First-principles data

RbCu4S3 [P4/mmm], +1.8% shear strain between [110] and [001] / PBE+D3 / density of states N(E) averaged over approximately EF ± 0.2 eV: 0.471 states/eV per atom / strain energy Es: 0.424 meV atom⁻¹ / shearing stress (τ): 0.408 GPa
hexagonal ReS4Zr [P-6m2] / PBE+D3(BJ) / density of states N(E) averaged over approximately EF ± 0.2 eV: 0.587 states/eV per atom / maximum local spin moment: 0.000 Bohr magnetons / spin polarization near the Fermi level: 24.64 %